TiSi2GeO8 [P-1] / DFT (r2SCAN) / hole effective mass (harmonic mean over directions) 1.476 m0
tetragonal SnCuO2 [P4mm, tetragonal] / PBE+D3(BJ) / ρ_calc 5.909 g/cm³ / average distance from each atom to its closest neighbor 2.036 Å / unit-cell parameter a 3.862 Å / c-axis length 4.036 Å / average nearest-neighbor distance at the 4-coordinate Cu site 1.964 Å
monoclinic ordered PtSi0.25Ge0.75 [Pm, monoclinic], -1.2% equibiaxial strain in (001) / DFT (PBE) / near-Fermi-level density of states (DOS, window half-width ≈ 0.2 eV) 0.473 states/eV per atom / energy relative to the unstrained structure 2.175 meV/atom / mean in-plane stress (negative in compression) -1.416 GPa
ZrAlB4 [Pmmm] / DFT (LDA) / ΔE_f -0.5 eV atom⁻¹
tetragonal Cr2HfN3 [I4/mmm, tetragonal] / DFT (PBEsol) / total magnetic moment per atom 0.9 μ_B/atom
rhombohedral NbBiLi2O6 [R-3, rhombohedral], using the Li2TaNbO6 cell parameters / DFT (PBE) / effective mass of electrons 0.70 m0
tetragonal Ruddlesden–Popper La4310, ε_biax = +1.6% in the (001) plane, all other strains zero / DFT (PBEsol) (remark: doubtful) / total magnetic moment per atom 0.0 μ_B/atom
monoclinic NiCoRu [Cm, monoclinic] / revTPSS / near-Fermi-level density of states (DOS, window half-width ≈ 0.2 eV) 1.222 states/eV per atom / spin polarisation near the Fermi level -14.66 % / largest local magnetic moment (spin contribution) 1.564 Bohr magnetons
HfCrN [Cmmm], +3.38% shear strain between [100] and [001] / DFT (r2SCAN) / total magnetic moment per atom 0.6 μ_B/atom
tetragonal SnZnO2 [I4mm, tetragonal] / DFT (LDA) / volume per atom 15 Å^3/atom
trigonal AlNi2Ag [P3m1, trigonal], -3.6% equibiaxial strain in (10-10) / DFT (PBE) / volume per atom 13 Å^3/atom
stishovite (silicon dioxide) / WC (remark: doubtful: it includes the strain energy of another functional's geometry) / ΔE_f -2.8 eV atom⁻¹; vs experiment: formation enthalpy -874.4 kJ/mol (stishovite, 298 K)